According to MACE-MPA-0 (machine-learned potential), a neutral Pd-on-Cu antisite (site 1 of 3) in PdAu4Cu3Sn4 [C2/m] (36-atom cell, from the pure elements) has a formation energy of -0.7 eV.
At the PET-OMat-S (machine-learned potential) level, the neutral Si self-interstitial (Si(i)) in Y3Si2I [No. 164] (24 atoms per supercell, pure elements as reference) shows a formation energy of 0.3 eV.
At the DFT-PBEsol level, a neutral Ga-site vacancy (V(Ga)) in calcite-type GaBO3 [No. 167] (40 atoms per supercell, pure elements as reference) shows a formation energy of 10.2 eV.
At the SCAN level, a neutral Te-site vacancy (V(Te)) in Mg3SSeTe [No. 156] (54 atoms per supercell, pure elements as reference) (remark: doubtful: it includes the strain energy of another functional's geometry) shows a formation energy of 3.2 eV.
At the DFT (LDA) level, neutral B in an interstitial position (B(i)) in TiP-type ZrAs (32-atom host supercell, As-rich regime) (remark: doubtful: it includes the strain energy of another functional's geometry) shows a formation energy of 2.1 eV.
At the DFT-PBE level, a neutral Zn-site vacancy (V(Zn)) in MgZnSn2O6 [No. 146] (40 atoms per supercell, pure elements as reference) shows a formation energy of 6.0 eV.
At the SevenNet-0+D3(BJ) (machine-learned potential) level, a neutral N interstitial in Al6P5N [P31m] (36-atom cell, from the pure elements) shows a formation energy of 0.3 eV.
According to MACE-MPA-0 (machine-learned potential), neutral Cu in an interstitial position (Cu(i)) in Si3Ge [No. 115] (32-atom host supercell, Si-rich regime) has a formation energy of 1.2 eV.
At the DFT (r2SCAN) level, neutral Mo on the S site (Mo(S)) (next to 2 Mo and 1 W) in a sheet of W2MoS6 (27 atoms per supercell, pure elements as reference) shows a formation energy of 5.4 eV.
At the DFT (r2SCAN) level, a neutral Al-site vacancy (V(Al)) in AlN [No. 166] ((111) biaxial strain ε = +0.8%, 32-atom cell, N-rich limit) (remark: doubtful: it includes the strain energy of another functional's geometry) shows a formation energy of 5.5 eV.
According to PET-OMat-S (machine-learned potential), a neutral Al vacancy in LiAg2Al [Fm-3m] (32-atom cell, from the pure elements) has a formation energy of 1.4 eV.
At the DFT-PBEsol level, a neutral Au-site vacancy (V(Au)) in NaAu2 [No. 227] (24-atom host supercell, Na-rich regime) (remark: doubtful: it includes the strain energy of another functional's geometry) shows a formation energy of 0.9 eV.
According to DFT (r2SCAN), a neutral Ta-site vacancy (V(Ta)) (site 1 of 2) in Ta2WMoP4 [No. 38] (24 atoms per supercell, pure elements as reference) has a formation energy of 3.5 eV.
According to PET-OMat-S+D3(BJ) (machine-learned potential), a neutral Zn-site vacancy (V(Zn)) in MgZnO2 [No. 156] (36 atoms per supercell, pure elements as reference) has a formation energy of 5.8 eV.
At the DFT (r2SCAN) level, a neutral N interstitial in GeSi5N8 [R-3m] (28-atom cell, from the pure elements) shows a formation energy of 5.8 eV.
According to RPBE, neutral Li in an interstitial position (Li(i)) in SiGe [No. 186] (32-atom host supercell, Si-rich regime) (remark: doubtful: it includes the strain energy of another functional's geometry) has a formation energy of 0.6 eV.